Relaxed structures from a DFT study of the reaction P2(g) → P2* (adsorption of a growth species) on clean AlAs(001)-c(4×4)β

They can include metastable forms, forms that only their symmetry keeps from distorting, and reference structures, such as a clean host or a free molecule. Many lattices were held, and may come from another functional. Learned potentials proposed many of the starting structures, and made any amorphous part.

A slab (24 Al, 38 As, 12 H and 2 P atoms), relaxed in r2SCAN+rVV10 with the first 28 atoms held:
76
Lattice="11.331 0 0 0 11.331 0 0 0 25" pbc="T T F"
H 0.594 0.594 6
H 6.259 0.594 6
H 2.239 2.239 6
H 7.904 2.239 6
H 5.072 5.072 6
H 10.737 5.072 6
H 0.594 6.259 6
H 6.259 6.259 6
H 2.239 7.904 6
H 7.904 7.904 6
H 5.072 10.737 6
H 10.737 10.737 6
As 1.416 1.416 6.994
As 7.082 1.416 6.994
As 4.249 4.249 6.994
As 9.915 4.249 6.994
As 1.416 7.082 6.994
As 7.082 7.082 6.994
As 4.249 9.915 6.994
As 9.915 9.915 6.994
Al 2.833 0 8.41
Al 8.498 0 8.41
Al 0 2.833 8.41
Al 5.665 2.833 8.41
Al 2.833 5.665 8.41
Al 8.498 5.665 8.41
Al 0 8.498 8.41
Al 5.665 8.498 8.41
As 9.893 1.435 9.829
As 4.24 1.468 9.816
As 1.469 4.24 9.816
As 7.117 4.218 9.834
As 4.219 7.116 9.834
As 9.924 7.116 9.826
As 1.435 9.892 9.828
As 7.117 9.923 9.826
Al 0.01 0.009 11.221
Al 5.689 0.056 11.209
Al 0.055 5.687 11.21
Al 5.654 5.652 11.206
Al 8.6 8.599 11.243
Al 2.927 2.926 11.275
Al 8.555 2.864 11.289
Al 2.864 8.554 11.288
As 1.46 1.456 12.54
As 7.127 7.122 12.486
As 10.035 4.242 12.638
As 4.242 10.035 12.634
As 7.08 1.467 12.701
As 1.467 7.08 12.701
As 4.304 4.303 12.783
As 9.97 9.968 12.775
Al 5.723 8.556 13.847
Al 8.559 5.724 13.857
Al 0.25 2.929 14.048
Al 8.456 0.041 14.137
Al 2.931 0.248 14.05
Al 0.04 8.453 14.14
Al 5.617 2.771 14.232
Al 2.769 5.614 14.229
As 9.98 1.568 15.397
As 7.216 4.412 15.392
As 4.411 7.216 15.384
As 1.572 9.976 15.398
As 9.868 6.977 15.468
As 6.975 9.867 15.454
As 4.03 1.604 15.719
As 1.609 4.025 15.717
As 9.079 3.415 16.788
As 10.952 5.121 16.78
As 6.225 6.235 16.797
As 8.027 8.041 16.798
As 3.422 9.073 16.787
As 5.129 10.945 16.776
P 10.51 0.627 17.433
P 0.642 10.513 17.436

A slab (24 Al, 38 As, 12 H and 2 P atoms), relaxed in r2SCAN+rVV10 with the first 28 atoms held:
76
Lattice="11.331 0 0 0 11.331 0 0 0 25" pbc="T T F"
H 0.594 0.594 6
H 6.259 0.594 6
H 2.239 2.239 6
H 7.904 2.239 6
H 5.072 5.072 6
H 10.737 5.072 6
H 0.594 6.259 6
H 6.259 6.259 6
H 2.239 7.904 6
H 7.904 7.904 6
H 5.072 10.737 6
H 10.737 10.737 6
As 1.416 1.416 6.994
As 7.082 1.416 6.994
As 4.249 4.249 6.994
As 9.915 4.249 6.994
As 1.416 7.082 6.994
As 7.082 7.082 6.994
As 4.249 9.915 6.994
As 9.915 9.915 6.994
Al 2.833 0 8.41
Al 8.498 0 8.41
Al 0 2.833 8.41
Al 5.665 2.833 8.41
Al 2.833 5.665 8.41
Al 8.498 5.665 8.41
Al 0 8.498 8.41
Al 5.665 8.498 8.41
As 9.895 1.437 9.821
As 4.248 1.467 9.825
As 1.468 4.243 9.832
As 7.121 4.211 9.825
As 4.216 7.116 9.825
As 9.918 7.118 9.833
As 1.434 9.897 9.81
As 7.121 9.917 9.839
Al 5.707 0.066 11.224
Al 0.051 5.696 11.225
Al 5.658 5.651 11.18
Al 11.326 11.321 11.212
Al 2.917 2.908 11.284
Al 8.569 2.874 11.283
Al 2.864 8.566 11.264
Al 8.603 8.595 11.274
As 1.458 1.42 12.537
As 7.125 7.084 12.49
As 4.241 10.037 12.618
As 7.139 1.451 12.714
As 10.031 4.251 12.656
As 1.42 7.16 12.688
As 4.307 4.305 12.771
As 9.973 9.972 12.789
Al 5.702 8.53 13.809
Al 8.528 5.692 13.911
Al 0.009 2.668 14.029
Al 2.857 5.792 14.108
Al 2.686 11.3 14.057
Al 8.635 0.167 14.219
Al 5.792 2.9 14.171
Al 0.128 8.606 14.244
As 4.262 1.341 15.418
As 1.391 4.246 15.38
As 9.825 7.051 15.447
As 4.379 7.279 15.404
As 7.027 9.846 15.353
As 7.273 4.376 15.528
As 10.235 1.32 15.696
As 1.363 10.154 15.724
As 9.201 3.268 16.821
As 10.901 5.127 16.792
As 6.167 6.264 16.801
As 7.971 8.064 16.807
As 3.347 9.071 16.785
As 5.204 10.805 16.773
P 2.421 3.819 17.401
P 3.637 2.162 17.477

A slab (24 Al, 38 As, 12 H and 2 P atoms), relaxed in r2SCAN+rVV10 with the first 28 atoms held:
76
Lattice="11.331 0 0 0 11.331 0 0 0 25" pbc="T T F"
H 0.594 0.594 6
H 6.259 0.594 6
H 2.239 2.239 6
H 7.904 2.239 6
H 5.072 5.072 6
H 10.737 5.072 6
H 0.594 6.259 6
H 6.259 6.259 6
H 2.239 7.904 6
H 7.904 7.904 6
H 5.072 10.737 6
H 10.737 10.737 6
As 1.416 1.416 6.994
As 7.082 1.416 6.994
As 4.249 4.249 6.994
As 9.915 4.249 6.994
As 1.416 7.082 6.994
As 7.082 7.082 6.994
As 4.249 9.915 6.994
As 9.915 9.915 6.994
Al 2.833 0 8.41
Al 8.498 0 8.41
Al 0 2.833 8.41
Al 5.665 2.833 8.41
Al 2.833 5.665 8.41
Al 8.498 5.665 8.41
Al 0 8.498 8.41
Al 5.665 8.498 8.41
As 4.259 1.474 9.818
As 9.862 1.462 9.82
As 1.466 4.248 9.831
As 4.239 7.086 9.828
As 9.903 7.122 9.823
As 1.439 9.897 9.808
As 7.126 9.901 9.82
As 7.098 4.236 9.857
Al 11.315 0.012 11.163
Al 5.749 0.082 11.19
Al 0.017 5.692 11.211
Al 2.871 8.53 11.23
Al 8.533 2.878 11.318
Al 2.976 2.96 11.273
Al 5.668 5.679 11.279
Al 8.531 8.53 11.277
As 1.44 1.495 12.448
As 4.326 9.971 12.512
As 9.943 4.321 12.66
As 1.451 7.11 12.657
As 7.097 7.104 12.664
As 9.951 9.948 12.677
As 7.139 1.416 12.773
As 4.328 4.307 12.869
Al 2.815 0.025 13.762
Al 0.237 3.018 13.925
Al 5.815 8.735 13.981
Al 8.442 5.619 14.117
Al 11.184 8.344 14.054
Al 2.788 5.751 14.216
Al 8.577 11.279 14.206
Al 5.86 2.909 14.284
As 1.36 9.984 15.177
As 10.294 1.485 15.329
As 4.023 1.323 15.404
As 4.27 7.482 15.393
As 1.516 4.202 15.611
As 9.76 7.041 15.576
As 6.93 10.139 15.608
As 7.246 4.271 15.811
P 0.549 0.257 16.666
As 9.274 3.205 16.814
As 10.927 5.171 16.796
As 2.887 8.999 16.793
As 7.708 8.295 16.982
P 2.403 1.451 17.106
As 5.86 6.798 17.088
As 4.141 11.112 17.286

A slab (24 Al, 38 As, 12 H and 2 P atoms), relaxed in r2SCAN+rVV10 with the first 28 atoms held:
76
Lattice="11.331 0 0 0 11.331 0 0 0 25" pbc="T T F"
H 0.594 0.594 6
H 6.259 0.594 6
H 2.239 2.239 6
H 7.904 2.239 6
H 5.072 5.072 6
H 10.737 5.072 6
H 0.594 6.259 6
H 6.259 6.259 6
H 2.239 7.904 6
H 7.904 7.904 6
H 5.072 10.737 6
H 10.737 10.737 6
As 1.416 1.416 6.994
As 7.082 1.416 6.994
As 4.249 4.249 6.994
As 9.915 4.249 6.994
As 1.416 7.082 6.994
As 7.082 7.082 6.994
As 4.249 9.915 6.994
As 9.915 9.915 6.994
Al 2.833 0 8.41
Al 8.498 0 8.41
Al 0 2.833 8.41
Al 5.665 2.833 8.41
Al 2.833 5.665 8.41
Al 8.498 5.665 8.41
Al 0 8.498 8.41
Al 5.665 8.498 8.41
As 4.268 1.467 9.82
As 9.865 1.457 9.824
As 1.458 4.246 9.826
As 4.236 7.088 9.821
As 9.907 7.119 9.822
As 1.442 9.895 9.809
As 7.126 9.915 9.83
As 7.11 4.222 9.857
Al 11.324 0.013 11.167
Al 5.77 0.109 11.221
Al 0.005 5.677 11.215
Al 2.875 8.529 11.232
Al 2.96 2.943 11.254
Al 8.535 2.863 11.335
Al 5.668 5.673 11.252
Al 8.548 8.542 11.269
As 1.455 1.473 12.462
As 4.354 9.963 12.506
As 1.429 7.113 12.647
As 7.114 7.091 12.619
As 9.961 4.283 12.681
As 9.945 9.974 12.689
As 4.29 4.318 12.818
As 7.134 1.46 12.851
Al 2.846 0.001 13.767
Al 0.248 2.969 13.965
Al 11.19 8.374 14.049
Al 5.859 8.716 13.951
Al 8.414 5.59 14.077
Al 2.769 5.743 14.185
Al 5.785 3.003 14.306
Al 8.596 11.296 14.26
As 1.441 9.918 15.193
As 4.31 7.426 15.314
As 4.06 1.297 15.407
As 10.367 1.431 15.417
As 9.809 6.949 15.511
As 1.585 4.153 15.605
As 7.02 10.014 15.639
As 7.174 4.382 15.842
P 0.648 0.16 16.704
As 5.991 6.464 16.811
As 7.946 8.082 16.836
As 2.991 8.933 16.784
As 9.449 3.112 16.888
As 11.014 5.031 16.854
P 2.483 1.361 17.145
As 4.248 11.054 17.266

A slab (24 Al, 38 As, 12 H and 2 P atoms), relaxed in r2SCAN+rVV10 with the first 28 atoms held:
76
Lattice="11.331 0 0 0 11.331 0 0 0 25" pbc="T T F"
H 0.594 0.594 6
H 6.259 0.594 6
H 2.239 2.239 6
H 7.904 2.239 6
H 5.072 5.072 6
H 10.737 5.072 6
H 0.594 6.259 6
H 6.259 6.259 6
H 2.239 7.904 6
H 7.904 7.904 6
H 5.072 10.737 6
H 10.737 10.737 6
As 1.416 1.416 6.994
As 7.082 1.416 6.994
As 4.249 4.249 6.994
As 9.915 4.249 6.994
As 1.416 7.082 6.994
As 7.082 7.082 6.994
As 4.249 9.915 6.994
As 9.915 9.915 6.994
Al 2.833 0 8.41
Al 8.498 0 8.41
Al 0 2.833 8.41
Al 5.665 2.833 8.41
Al 2.833 5.665 8.41
Al 8.498 5.665 8.41
Al 0 8.498 8.41
Al 5.665 8.498 8.41
As 9.907 1.43 9.829
As 4.228 1.476 9.819
As 1.456 4.237 9.825
As 7.123 4.208 9.829
As 4.222 7.106 9.822
As 9.922 7.12 9.826
As 1.426 9.913 9.829
As 7.132 9.917 9.83
Al 5.707 0.072 11.187
Al 5.644 5.63 11.192
Al 0.033 5.686 11.217
Al 2.864 8.554 11.25
Al 0.03 0.041 11.259
Al 2.887 2.902 11.296
Al 8.567 2.856 11.281
Al 8.625 8.608 11.261
As 7.155 7.077 12.453
As 4.265 10.028 12.566
As 1.47 1.448 12.657
As 7.08 1.487 12.695
As 10.016 4.236 12.657
As 1.435 7.121 12.659
As 4.273 4.283 12.761
As 9.999 9.995 12.805
Al 5.73 8.528 13.736
Al 8.434 5.6 13.896
Al 2.92 0.065 14.093
Al 8.511 0.127 14.131
Al 0.201 2.952 14.115
Al 2.758 5.67 14.134
Al 5.647 2.827 14.232
Al 0.183 8.582 14.184
As 9.837 7.019 15.311
As 4.395 7.232 15.271
As 7.054 9.801 15.325
As 9.959 1.616 15.548
As 7.175 4.327 15.505
As 1.565 10.035 15.598
As 4.207 1.406 15.667
As 1.544 4.233 15.693
As 6.155 6.203 16.706
As 11.047 5.42 16.838
As 8.026 7.989 16.753
As 3.451 8.981 16.763
As 5.278 10.824 16.775
As 9.59 3.437 17.251
P 10.968 0.549 17.365
P 11.32 2.306 18.381

A slab (24 Al, 38 As, 12 H and 2 P atoms), relaxed in r2SCAN+rVV10 with the first 28 atoms held:
76
Lattice="11.331 0 0 0 11.331 0 0 0 25" pbc="T T F"
H 0.594 0.594 6
H 6.259 0.594 6
H 2.239 2.239 6
H 7.904 2.239 6
H 5.072 5.072 6
H 10.737 5.072 6
H 0.594 6.259 6
H 6.259 6.259 6
H 2.239 7.904 6
H 7.904 7.904 6
H 5.072 10.737 6
H 10.737 10.737 6
As 1.416 1.416 6.994
As 7.082 1.416 6.994
As 4.249 4.249 6.994
As 9.915 4.249 6.994
As 1.416 7.082 6.994
As 7.082 7.082 6.994
As 4.249 9.915 6.994
As 9.915 9.915 6.994
Al 2.833 0 8.41
Al 8.498 0 8.41
Al 0 2.833 8.41
Al 5.665 2.833 8.41
Al 2.833 5.665 8.41
Al 8.498 5.665 8.41
Al 0 8.498 8.41
Al 5.665 8.498 8.41
As 9.908 1.427 9.819
As 4.231 1.472 9.827
As 1.477 4.225 9.826
As 7.102 4.22 9.829
As 4.214 7.115 9.825
As 9.913 7.129 9.823
As 1.447 9.9 9.826
As 7.112 9.928 9.829
Al 0.034 0.02 11.234
Al 5.686 0.065 11.217
Al 5.629 5.648 11.199
Al 0.056 5.697 11.182
Al 8.544 2.848 11.251
Al 2.894 2.883 11.315
Al 2.888 8.567 11.282
Al 8.609 8.624 11.255
As 7.073 7.157 12.456
As 10.008 4.249 12.563
As 7.148 1.41 12.695
As 1.429 1.456 12.651
As 1.461 7.106 12.656
As 4.257 10.043 12.658
As 4.276 4.281 12.801
As 10 9.993 12.76
Al 8.517 5.722 13.735
Al 5.814 8.652 13.898
Al 5.735 2.791 14.128
Al 11.329 2.855 14.088
Al 0.157 8.575 14.13
Al 2.714 11.3 14.112
Al 8.6 0.089 14.232
Al 2.734 5.663 14.183
As 7.2 4.438 15.322
As 9.846 7.021 15.272
As 4.4 7.237 15.308
As 4.276 1.318 15.547
As 7.083 9.914 15.507
As 1.362 4.2 15.602
As 10.032 1.523 15.659
As 1.378 10.008 15.684
As 6.211 6.252 16.742
As 8.086 8.035 16.714
As 8.971 3.43 16.78
As 10.805 5.268 16.754
As 3.198 8.833 16.844
As 4.648 10.824 17.25
P 3.284 2.385 17.371
P 2.93 0.626 18.386

A slab (24 Al, 38 As, 12 H and 2 P atoms), relaxed in r2SCAN+rVV10 with the first 28 atoms held:
76
Lattice="11.331 0 0 0 11.331 0 0 0 25" pbc="T T F"
H 0.594 0.594 6
H 6.259 0.594 6
H 2.239 2.239 6
H 7.904 2.239 6
H 5.072 5.072 6
H 10.737 5.072 6
H 0.594 6.259 6
H 6.259 6.259 6
H 2.239 7.904 6
H 7.904 7.904 6
H 5.072 10.737 6
H 10.737 10.737 6
As 1.416 1.416 6.994
As 7.082 1.416 6.994
As 4.249 4.249 6.994
As 9.915 4.249 6.994
As 1.416 7.082 6.994
As 7.082 7.082 6.994
As 4.249 9.915 6.994
As 9.915 9.915 6.994
Al 2.833 0 8.41
Al 8.498 0 8.41
Al 0 2.833 8.41
Al 5.665 2.833 8.41
Al 2.833 5.665 8.41
Al 8.498 5.665 8.41
Al 0 8.498 8.41
Al 5.665 8.498 8.41
As 9.908 1.431 9.828
As 4.228 1.471 9.822
As 1.47 4.232 9.827
As 7.109 4.227 9.821
As 4.209 7.115 9.823
As 9.923 7.125 9.826
As 1.431 9.904 9.834
As 7.131 9.915 9.825
Al 5.692 0.047 11.191
Al 5.627 5.642 11.188
Al 0.057 5.701 11.2
Al 0.025 0.026 11.261
Al 2.886 2.887 11.31
Al 8.559 2.879 11.252
Al 2.874 8.56 11.278
Al 8.639 8.628 11.262
As 7.101 7.141 12.43
As 7.114 1.46 12.633
As 10.04 4.247 12.613
As 4.259 10.024 12.616
As 1.459 1.432 12.659
As 1.447 7.111 12.694
As 4.285 4.278 12.781
As 9.988 10.004 12.825
Al 8.5 5.709 13.748
Al 5.797 8.623 13.839
Al 2.879 0.049 14.14
Al 5.597 2.66 14.139
Al 0.07 2.831 14.116
Al 8.539 0.199 14.183
Al 2.761 5.648 14.175
Al 0.251 8.66 14.184
As 7.165 4.34 15.258
As 9.797 7.085 15.294
As 4.463 7.19 15.297
As 7.13 9.878 15.405
As 4.163 1.439 15.686
As 10.021 1.513 15.661
As 1.511 4.12 15.683
As 1.563 10.031 15.72
As 10.8 5.183 16.492
As 8.932 3.407 16.75
As 6.135 6.021 16.786
As 3.513 8.958 16.793
As 5.302 10.84 16.753
As 8.075 7.622 17.001
P 10.851 5.974 18.698
P 8.878 6.408 18.896

A slab (24 Al, 38 As, 12 H and 2 P atoms), relaxed in r2SCAN+rVV10 with the first 28 atoms held:
76
Lattice="11.331 0 0 0 11.331 0 0 0 25" pbc="T T F"
H 0.594 0.594 6
H 6.259 0.594 6
H 2.239 2.239 6
H 7.904 2.239 6
H 5.072 5.072 6
H 10.737 5.072 6
H 0.594 6.259 6
H 6.259 6.259 6
H 2.239 7.904 6
H 7.904 7.904 6
H 5.072 10.737 6
H 10.737 10.737 6
As 1.416 1.416 6.994
As 7.082 1.416 6.994
As 4.249 4.249 6.994
As 9.915 4.249 6.994
As 1.416 7.082 6.994
As 7.082 7.082 6.994
As 4.249 9.915 6.994
As 9.915 9.915 6.994
Al 2.833 0 8.41
Al 8.498 0 8.41
Al 0 2.833 8.41
Al 5.665 2.833 8.41
Al 2.833 5.665 8.41
Al 8.498 5.665 8.41
Al 0 8.498 8.41
Al 5.665 8.498 8.41
As 9.908 1.431 9.829
As 4.237 1.47 9.834
As 1.475 4.228 9.827
As 7.111 4.212 9.825
As 4.223 7.104 9.825
As 9.911 7.125 9.821
As 1.434 9.907 9.825
As 7.122 9.926 9.825
Al 5.697 0.047 11.216
Al 5.628 5.614 11.199
Al 0.046 5.693 11.186
Al 0.039 0.036 11.251
Al 2.901 2.896 11.318
Al 8.556 2.865 11.264
Al 2.879 8.561 11.258
Al 8.614 8.624 11.252
As 7.092 7.127 12.431
As 10.034 4.237 12.612
As 1.443 7.113 12.633
As 4.258 10.016 12.621
As 1.474 1.44 12.657
As 7.123 1.453 12.696
As 4.276 4.286 12.825
As 10 9.99 12.782
Al 8.543 5.748 13.749
Al 5.63 8.45 13.842
Al 2.876 0.043 14.141
Al 0.095 2.849 14.113
Al 0.265 8.649 14.137
Al 8.603 0.157 14.175
Al 5.589 2.668 14.186
Al 2.726 5.709 14.184
As 7.18 4.444 15.3
As 9.91 7.092 15.254
As 7.074 9.776 15.298
As 4.369 7.125 15.41
As 4.215 1.365 15.728
As 10.13 1.414 15.678
As 1.422 4.218 15.663
As 1.493 10.078 15.681
As 9.084 3.455 16.496
As 10.863 5.322 16.74
As 8.242 8.113 16.797
As 3.42 8.954 16.763
As 5.301 10.742 16.786
As 6.646 6.169 17.007
P 8.311 3.406 18.707
P 7.856 5.375 18.901
